Simulation summary

Ag5HgSn2 in Pm, Pb substituting for Ag (site 5 of 5), 20% Pb
functional: r²SCAN+SOC
density of states within about 0.4 eV of the Fermi level: 0.353 states/eV per atom

HfAl4NbC6 in C2/m, monoclinic
functional: PBE
density of states within about 0.4 eV of the Fermi level: 0.496 states/eV per atom
energy of mixing from Hf5NbC6 and Al5NbC6 in the C2/m structure: 78.04 meV/atom

rutile-type rhodium dioxide, F incorporated on the O sublattice, 1 out of 16
functional: PBE
density of states within about 0.4 eV of the Fermi level: 0.591 states/eV per atom

HfTiMo2Si4 in C2/m, monoclinic
functional: r²SCAN
density of states within about 0.4 eV of the Fermi level: 0.325 states/eV per atom

Ti3Co3Ge2Si in P3
functional: rev-vdW-DF2
density of states within about 0.4 eV of the Fermi level: 0.749 states/eV per atom

C49 titanium disilicide
functional: LAK
density of states within about 0.4 eV of the Fermi level: 0.258 states/eV per atom

SrCu2O3 in Cmmm, orthorhombic, neutral Sr monovacancy, cell size N_atoms = 36
functional: WC
density of states within about 0.4 eV of the Fermi level: 0.347 states/eV per atom

α-titanium aluminum carbide 312, Hf incorporated on the Ti sublattice (3-fold site), 1 out of 24
functional: r²SCAN
density of states within about 0.4 eV of the Fermi level: 0.295 states/eV per atom

TbAl4 in Imma, orthorhombic
functional: PBEsol
remark: doubtful
density of states within about 0.4 eV of the Fermi level: 1.316 states/eV per atom
spin polarisation near the Fermi level: -77.36 %

HfTa2C3 in P-3m1, trigonal, neutral Ta monovacancy (site 1 of 3), cell size N_atoms = 48
functional: PBEsol
density of states within about 0.4 eV of the Fermi level: 0.277 states/eV per atom

Fe2Ni2AuCu in Pm, monoclinic
functional: PBE
density of states within about 0.4 eV of the Fermi level: 0.886 states/eV per atom
spin polarisation near the Fermi level: -57.98 %
largest spin moment on one atom: 2.692 μB

Nb2WMoS8 in Pmm2, orthorhombic, In incorporated on the Nb sublattice (site 2 of 2), 1 out of 4
functional: r²SCAN
remark: doubtful: the cells may differ in a second way, such as a distortion that only some of them made, so their differences needn't come from the stated change
density of states within about 0.4 eV of the Fermi level: 0.213 states/eV per atom

PdAu in R-3m, rhombohedral, Cd incorporated on the Au sublattice, biaxially strained by +0.8% in the (0001) plane ({111} in cubic notation), substituted fraction 1/16
functional: PBEsol
density of states within about 0.4 eV of the Fermi level: 0.611 states/eV per atom

ThSc3As4 in Pm-3m, cubic
functional: r²SCAN+SOC
density of states within about 0.4 eV of the Fermi level: 0.275 states/eV per atom

MoReS3Se in P3m1, Sb substituting for Se, 1 in 4
functional: PBE+rVV10L
remark: doubtful: the cells may differ in a second way, such as a distortion that only some of them made, so their differences needn't come from the stated change
density of states within about 0.4 eV of the Fermi level: 0.260 states/eV per atom

ordered TiSi0.5Ge0.5 in C2/m, monoclinic, In incorporated on the Si sublattice, x_In = 25%
functional: LDA
density of states within about 0.4 eV of the Fermi level: 0.689 states/eV per atom

NiCo2S4 in I41/amd, neutral S-on-Ni antisite, 28-atom cell
functional: LDA
remark: doubtful: the average over energy may be far from the value at the Fermi level itself, and can even change the other way
density of states within about 0.4 eV of the Fermi level: 0.550 states/eV per atom

Ti2MoAl in Fm-3m, neutral Al vacancy, 32-atom cell
functional: PBEsol
density of states within about 0.4 eV of the Fermi level: 0.812 states/eV per atom

HfZrTi4N6 in C2/m, monoclinic, neutral N monovacancy (next to 1 Hf, 3 Ti and 2 Zr), cell size N_atoms = 24
functional: r²SCAN
density of states within about 0.4 eV of the Fermi level: 0.387 states/eV per atom

BiCu in P63/mmc, hexagonal, neutral Cu antisite on the Bi site, cell size N_atoms = 32
functional: r²SCAN+rVV10
density of states within about 0.4 eV of the Fermi level: 0.368 states/eV per atom

H-phase Ti2AlN, B incorporated on the N sublattice, 1 out of 8
functional: PBEsol
density of states within about 0.4 eV of the Fermi level: 0.435 states/eV per atom

PtPdSi in I-4m2, neutral Pd-on-Pt antisite, 24-atom cell
functional: AM05
density of states within about 0.4 eV of the Fermi level: 0.424 states/eV per atom

Ti2S3O in Amm2, orthorhombic
functional: PBE
density of states within about 0.4 eV of the Fermi level: 0.163 states/eV per atom

AlZn in P-6m2, hexagonal
functional: PBE+D3
remark: doubtful
density of states within about 0.4 eV of the Fermi level: 0.312 states/eV per atom